First-principles data

We ran r2SCAN+U+rVV10 on ZnMnO₃ [R-3] and found that its density ρ is 5.77 g cm⁻³ and its formation energy ΔEcp relative to the most competing phases is 2 meV per atom.
We ran DFT (r2SCAN) on U₃Ni₄Si₄ [Immm] and found that its density ρ is 9.66 g cm⁻³, its formation energy ΔEcp relative to the most competing phases is 34 meV per atom, its cohesive energy (E_coh) is 5.48 eV per atom and its density of states at the Fermi level is 1.09 per eV per atom.
When Rh₂CuSn₂ [Pmma] is calculated with r2SCAN+rVV10, the density ρ is 9.90 g cm⁻³, the formation energy ΔEcp relative to the most competing phases is 29 meV per atom, the cohesive energy (E_coh) is 4.88 eV per atom and the density of states at the Fermi level is 0.44 per eV per atom.
When Bi₃InS₆ [P2₁/m] is calculated with DFT (r2SCAN), the density ρ is 5.79 g cm⁻³, the formation energy ΔEcp relative to the most competing phases is 41 meV per atom and the cohesive energy (E_coh) is 3.15 eV per atom.
When La2IrPd3Ge4 [P4mm] is calculated with DFT (r2SCAN), the density ρ is 9.28 g cm⁻³, the formation energy ΔEcp relative to the most competing phases is 4 meV per atom, the cohesive energy (E_coh) is 5.16 eV per atom and the density of states at the Fermi level is 0.55 per eV per atom.
We ran DFT (r2SCAN) on InAlTe3 [Cc] and found that its density ρ is 4.97 g cm⁻³, its formation energy ΔEcp relative to the most competing phases is 3 meV per atom and its cohesive energy (E_coh) is 3.07 eV per atom.
We ran DFT (r2SCAN) on Zr₃SnO₈ [P-1] and found that its density ρ is 6.07 g cm⁻³, its formation energy ΔEcp relative to the most competing phases is 41 meV per atom and its cohesive energy (E_coh) is 6.82 eV per atom.
We ran r2SCAN+U on ErFe3(BO3)4 [R32] and found that its density ρ is 4.77 g cm⁻³ and its formation energy ΔEcp relative to the most competing phases is 23 meV per atom.
We ran DFT (r2SCAN) on Ba₂ThHf₆O₁₆ [R-3] and found that its density ρ is 8.98 g cm⁻³, its formation energy ΔEcp relative to the most competing phases is 97 meV per atom and its cohesive energy (E_coh) is 7.44 eV per atom.
We ran r2SCAN+rVV10 on Y₄BCl₅ [C2/m] and found that its density ρ is 3.75 g cm⁻³, its formation energy ΔEcp relative to the most competing phases is 10 meV per atom, its cohesive energy (E_coh) is 5.03 eV per atom and its density of states at the Fermi level is 0.35 per eV per atom.
When Ba₇Mn₆O₁₉ [C2/m] is calculated with DFT (r2SCAN), the density ρ is 6.14 g cm⁻³, the formation energy ΔEcp relative to the most competing phases is 2 meV per atom and the cohesive energy (E_coh) is 5.38 eV per atom.
When Sr₃BiN [P6₃/mmc] is calculated with DFT (r2SCAN), the density ρ is 5.44 g cm⁻³, the formation energy ΔEcp relative to the most competing phases is 14 meV per atom and the cohesive energy (E_coh) is 3.54 eV per atom.
When Hf₂Ni₇ [C2/m] is calculated with DFT (r2SCAN), the density ρ is 11.40 g cm⁻³, the formation energy ΔEcp relative to the most competing phases is 16 meV per atom, the cohesive energy (E_coh) is 5.46 eV per atom and the density of states at the Fermi level is 0.79 per eV per atom.
We ran DFT (r2SCAN) on Fe3Ni12Ge [P4/mmm] and found that its density ρ is 8.98 g cm⁻³, its formation energy ΔEcp relative to the most competing phases is 8 meV per atom, its cohesive energy (E_coh) is 4.76 eV per atom and its density of states at the Fermi level is 0.59 per eV per atom.
We ran DFT (r2SCAN) on BeAl₂O₄ [Pnma] and found that its density ρ is 3.71 g cm⁻³, its formation energy ΔEcp relative to the most competing phases is -16 meV per atom and its cohesive energy (E_coh) is 6.42 eV per atom. When it is measured, the density is 3.71 g/cm³ (chrysoberyl).
We ran r2SCAN+U on AlTi₂O₄ [Fd-3m] and found that its density ρ is 4.20 g cm⁻³ and its formation energy ΔEcp relative to the most competing phases is 12 meV per atom.